| crystal | symmetry | functional | shear modulus [GPa] | Young's modulus [GPa] |
|---|---|---|---|---|
| IrCaF₆ | #148 | DFT-r2SCAN | 12 | 29 |
| Sc₅As₂Te | #62 | r2SCAN+rVV10 | 42 | 108 |
| pyroxene-type FeGeO₃ | - | r2SCAN+U | 53 | 139 |
| Bi₂Sb₂Te₃ | #166 | r2SCAN+rVV10 | 20 | 51 |
| Al₄ZnS₇ | #31 | r2SCAN+rVV10 | 19 | 47 |
| Cu2In2SeS3 | C2 | r2SCAN+rVV10 | 26 | 69 |
| VAgTeO₆ | #163 | r2SCAN+U | 28 | 75 |
| Au₂Cu₃ | #83 | DFT-r2SCAN | 35 | 97 |
| IrRuSb₄C₆O₆F₂₆ | #1 | r2SCAN+rVV10 | 6 | 16 |
| Ga₂MgTe₄ | #82 | r2SCAN+rVV10 | 17 | 44 |
| AuNb₂Ta | #65 | DFT-r2SCAN | 58 | 158 |
| BiCd2AlO6 | R3 | r2SCAN+rVV10 | 53 | 142 |
| Sc₂Y₃Ge₃ | #193 | DFT-r2SCAN | 61 | 146 |
| BiICl₂ | #12 | r2SCAN+rVV10 | 5 | 14 |
| Bi₂Pb₂Se₅ | #164 | r2SCAN+rVV10 | 23 | 58 |
| HgCu₂GeTe₂Se₂ | #5 | r2SCAN+rVV10 | 23 | 61 |
| double perovskite MnNiLa₂O₆ | #14 | r2SCAN+U | 82 | 211 |
| ZnAg₂SiSeS₃ | #8 | r2SCAN+rVV10 | 20 | 54 |
| Zn₅Rb₂Sb₄ | #63 | DFT-r2SCAN | 22 | 56 |
| BaPd3Sn | Imma | r2SCAN+rVV10 | 29 | 76 |
| In₃Zr | #139 | DFT-r2SCAN | 50 | 126 |
| Ge2TeSe | Pm | r2SCAN+rVV10 | 25 | 61 |
| Ga₁₁Nb₁₈Sb | #5 | DFT-r2SCAN | 101 | 255 |
| Y₄N₂Te₂S | #12 | DFT-r2SCAN | 36 | 92 |
| AlLiGeSe₄ | #82 | r2SCAN+rVV10 | 18 | 46 |
| MnMg₃O₄ | #139 | r2SCAN+U | 111 | 271 |
| La5IrSe4 | I4/m | DFT-r2SCAN | 27 | 70 |
| chalcopyrite SnBeP₂ | - | DFT-r2SCAN | 55 | 134 |
| BaSc2Bi2O | P4/mmm | DFT-r2SCAN | 35 | 86 |
| AuCa₁₆Si₇O₃₂ | #8 | DFT-r2SCAN | 47 | 120 |
| Zn₃MgTe₄ | #121 | r2SCAN+rVV10 | 21 | 55 |
| Sr6BiO8 | Fm-3m | DFT-r2SCAN | 51 | 128 |